DFT results

Task: estimate the GGA-PBEsol result for a lone Mo adatom on Cu(111) with Mo substituting for one in four surface-layer atoms (remark: functionals disagree on its spin; the added element's arrangement is assumed).
Answer: nearest-neighbour distance to Cu at the saddle point for the most facile hop 2.28 Å, height above the topmost atom of the clean surface at the saddle point of the lowest-barrier hop 1.42 Å, Bader charge at the saddle point of the lowest-barrier hop 0.22 e and absolute value of the Hirshfeld-projected spin moment on the adatom, easiest-hop TS 0.09 Bohr magnetons